Calculated properties

With rev-vdW-DF2, we obtain for Ge4OS3 (space group Pm) (-2.4% uniaxial strain along [010], other dimensions held) an avg. NN distance rNN of 2.253 Å, a shortest bond length from Ge to its first coordination sphere of 1.975 Å and a distance from Ge to its farthest first-shell neighbor of 2.547 Å.
Calculations on PtFeGe2 (space group P21) (+2.4% (001) biaxial strain, out-of-plane dimension fixed) with DFT (PBE) yield an avg. NN distance rNN of 2.454 Å, a shortest bond length from Fe to its first coordination sphere of 2.427 Å and a distance from Fe to its farthest first-shell neighbor of 2.807 Å.
With DFT (PBE), we obtain for CsCdClI2 (space group Pmmm) (on the lattice of CsPbClI2) an avg. NN distance rNN of 3.240 Å and an average distance from the Cd site to its 2 nearest neighbors of 2.827 Å.
Calculations on Ni8CoFe2Mn (space group Pmm2) (ε = +2.4% along [010], all other strain components zero) with DFT (PBE) yield an avg. NN distance rNN of 2.490 Å, a shortest bond length from Co to its first coordination sphere of 2.447 Å and a distance from Co to its farthest first-shell neighbor of 2.587 Å.
Calculations on NbTaLi2O6 (space group C2) (ε = +3% along [001], all other strain components zero) with DFT (PBEsol) yield an avg. NN distance rNN of 1.976 Å, a shortest bond length from O to its first coordination sphere of 1.953 Å and a distance from O to its farthest first-shell neighbor of 2.150 Å.
With DFT (PBE), we obtain for WTaN2 (space group Pmm2) (+3% (100) biaxial strain, out-of-plane dimension fixed) an avg. NN distance rNN of 2.253 Å, a shortest bond length from W to its first coordination sphere of 2.248 Å and a distance from W to its farthest first-shell neighbor of 2.259 Å.
Calculations on NiRh2Ru (space group P3m1) (using the RuCo2Ni cell parameters) with DFT (PBEsol) yield an avg. NN distance rNN of 2.440 Å and an average distance from the Rh site to its 12 nearest neighbors of 2.536 Å.
Calculations on Ti2PbBaO6 (space group Pmm2) (using the BaPbZr2O6 cell parameters) with DFT (PBEsol) yield an avg. NN distance rNN of 2.020 Å and an average distance from the Ti site to its 6 nearest neighbors of 2.103 Å.
With rev-vdW-DF2, we obtain for Janus MoSSe (using the GeSSe cell parameters) an avg. NN distance rNN of 2.509 Å and an average distance from the Mo site to its 6 nearest neighbors of 2.534 Å.
Calculations on In3AlAs4 (space group Amm2) (on the lattice of In3AlSb4) with DFT (PBE) yield an avg. NN distance rNN of 2.767 Å and an average distance from the As site to its 4 nearest neighbors of 2.830 Å.
Calculations on Nb2HfN3 (space group Immm) (using the HfZr2N3 cell parameters) with DFT (PBEsol) yield an avg. NN distance rNN of 2.227 Å and an average distance from the Nb site to its 6 nearest neighbors of 2.291 Å.
Calculations on Sc3AlO6 (space group R-3) (on the lattice of AlIn3O6) with r2SCAN meta-GGA yield an avg. NN distance rNN of 2.037 Å and an average distance from the Sc site to its 6 nearest neighbors of 2.170 Å.
With DFT (PBE), we obtain for HgCd2Mg2S5 (space group P3m1) (using the Mg2Cd2HgSe5 cell parameters) an avg. NN distance rNN of 2.634 Å and an average distance from the S site to its 4 nearest neighbors of 2.657 Å.
With DFT (PBE), we obtain for Nb5HfN6 (space group C2/m) (ε = +1.5% along [100], all other strain components zero) an avg. NN distance rNN of 2.206 Å, a shortest bond length from Hf to its first coordination sphere of 2.173 Å and a distance from Hf to its farthest first-shell neighbor of 2.245 Å.
With DFT (PBEsol), we obtain for a sheet of BSb (strained -1% along both in-plane axes) an avg. NN distance rNN of 2.115 Å, a geometric thickness (center to center of the outermost atoms) of 0.000 Å, a shortest bond length from Sb to its first coordination sphere of 2.115 Å and a distance from Sb to its farthest first-shell neighbor of 2.115 Å.
With DFT (PBE), we obtain for covellite CuS (ε = +3.6% along [0001], all other strain components zero) an avg. NN distance rNN of 2.220 Å, a shortest bond length from S to its first coordination sphere of 2.133 Å and a distance from S to its farthest first-shell neighbor of 2.442 Å.